compound	case	theory	remark	result
hydroxylated α-cristobalite SiO2(101) (single silanols, 4.9 OH/nm²)	N atom (in C7H12NZr; bonded to 2 C and Zr) of the adsorbed product of the step O-Zr(C5H5)(NMe2)2* → O-ZrH(C5H5)(NMe2)* + MeN=CH2 (earlier: ZrCp(NMe2)3 binds at O-H and loses NMe2 as HNMe2), coverage 0.61 × 10¹⁴ cm⁻²	HSE06 ΔSCF on r2SCAN+rVV10 geometries	not checked against measurements; the product may have lower forms	core-level N 1s binding-energy shift (relative to N bonded to 2 C and Zr in gaseous ZrCp(NMe2)3, a mean over 3 such atoms) 0.81 eV
(OH + H)/AlN(10-10) (one Al-OH bond per top Al, one N-H bond per top N)	N atom (in C8H25HfN4; bonded to 2 C and Hf; one of 3 alike) of reacted Hf(NMe2)4 (split into C6H18HfN3 (on O) and C2H7N (with H from the slab, with no bond to the surface)), coverage 1.08 × 10¹⁴ cm⁻²	HSE06 ΔSCF on r2SCAN+rVV10 geometries	not checked against measurements; the surface is metastable, as it has a lower form; other products may be lower	core-level N 1s binding-energy shift (relative to N bonded to 2 C and Hf in gaseous Hf(NMe2)4) -1.30 eV
Ru(0001), with a full layer of H in fcc hollows	N atom (in a molecule with no bond to the surface; bonded to 2 C and Si) of intact adsorbed SiMe3(NMe2), coverage 0.99 per nm²	r2SCAN ΔSCF on r2SCAN+rVV10 geometries	not checked against measurements; the hole is probably overscreened in this small cell	core-level N 1s binding-energy shift (relative to N bonded to 2 C and Si in gaseous SiMe3(NMe2), after adding the adsorbate-free surface's work function) -0.89 eV; final-state (screening) part of the N 1s shift (relative to N bonded to 2 C and Si in gaseous SiMe3(NMe2), after adding the adsorbate-free surface's work function) -1.75 eV
(-111)-oriented monoclinic HfO2 after surface hydroxylation (2.3 × 10¹⁴ terminal and 2.3 × 10¹⁴ bridging OH groups/cm²)	N atom (in C7H11HfN; bonded to 2 C and Hf, and to Hf of the surface) of the adsorbed product of the step O-H* + O-Hf(C5H5)(NMe2)2* → (O)2Hf(C5H5)(NMe2)* + HNMe2 (earlier: HfCp(NMe2)3 binds at O-H and loses NMe2 as HNMe2), coverage 0.76 × 10¹⁴ cm⁻²	r2SCAN ΔSCF on r2SCAN+rVV10 geometries	not checked against measurements; the product may have lower forms	core-level N 1s binding-energy shift (relative to N bonded to 2 C and Hf in gaseous HfCp(NMe2)3, a mean over 3 such atoms) 0.20 eV; initial-state part of the N 1s shift (relative to N bonded to 2 C and Hf in gaseous HfCp(NMe2)3, a mean over 3 such atoms) 1.21 eV; final-state (screening) part of the N 1s shift (relative to N bonded to 2 C and Hf in gaseous HfCp(NMe2)3, a mean over 3 such atoms) -1.01 eV